Simulation summary

r2SCAN with semicore states gives an In atom (bonded to 5 O at 2.10 to 2.15 Å) in amorphous indium gallium oxide with an atomic In:Ga ratio of 1:1 (defect-free, quenched sample 2) (remark: such values missed their lab check, which had only other elements; a learned potential made the glass) a C_Q(¹¹⁵In) of -164 MHz.
r2SCAN gives an In atom (with a share of the trapped electrons; neighbours O at 2.10, 2.33, 2.44 and 2.46 Å; nearest metal Zn at 2.66 Å; 3.22 Å from the defect) at interstitial H (charge -1; as a hydroxyl; nearest metals In at 2.5 Å, Zn at 2.5 Å, In at 2.9 Å, Zn at 3.0 Å and In at 3.2 Å) in amorphous In-Ga-Zn oxide (In:Ga:Zn = 2:2:1) (remark: such values missed their lab check, which had only other elements; a learned potential made the glass; metals trap two of the electrons, and in HSE06 such forms are almost never as stable as charge +1; includes a lasting rearrangement of the glass) a C_Q(¹¹⁵In) of -357 MHz and an electric-field-gradient (EFG) asymmetry η of 0.74.
HSE06 on r2SCAN geometries gives an In atom (bonded to 5 O and 1 H; to 5 O without the defect; 1.88 Å from the defect) at interstitial H (charge -1; as H on metal; nearest metals In at 1.8 Å, In at 1.9 Å, Ga at 2.8 Å, In at 3.4 Å and Ga at 3.5 Å) in amorphous In-Ga-Zn oxide (In:Ga:Zn = 2:1:1) (remark: such values missed their lab check, which had only other elements; a learned potential made the glass; usually not the lowest form at this charge) a C_Q(¹¹⁵In) of 61 MHz.
HSE06 on r2SCAN geometries gives an In atom (bonded to 4 O and 1 H; to 6 O without the defect; 1.85 Å from the defect) at interstitial H (charge -1; as H on metal; nearest metals Zn at 1.8 Å, In at 1.8 Å, In at 2.6 Å, In at 3.2 Å and Ga at 3.3 Å) in InGaZnO4 in the amorphous phase (remark: such values missed their lab check, which had only other elements; a learned potential made the glass; usually not the lowest form at this charge; includes a lasting rearrangement of the glass) a C_Q(¹¹⁵In) of 156 MHz.